Simulation summary

Crystal, System, Method, Remark, "O 1s core ionization energy (relative to the vacuum level of the surface with no adsorbate, calibrated using one experimental peak) [eV]", O 1s core-level shift with respect to the substrate line [eV]
α-cristobalite SiO2 (101) with silanol number αOH = 4.9 nm⁻² (single silanols), "surface O atom (bonded to Si, and to Si of the adsorbate; level with the adsorbate-free surface's top heavy atom) beside the adsorbed product of the step O-SiH2(NHtBu)* + O3 → O-SiH(NHtBu)(OOOH)* (earlier: SiH2(NHtBu)2 binds at O-H and loses NHtBu as tBuNH2), coverage 0.61 per nm²", HSE06 ΔSCF on r2SCAN+rVV10 geometries, "its lab check passed, but had no case like this; the product may have lower forms", 538.01, 0.06
bare monoclinic HfO2(-111), "surface O atom (bonded to 2 Hf, and to C of the adsorbate; 0.1 Å above the adsorbate-free surface's top heavy atom) beside intact adsorbed W(CO)6, coverage 0.76 per nm²", HSE06 ΔSCF on r2SCAN+rVV10 geometries, "its lab check passed, but had no case like this", 536.73, 1.24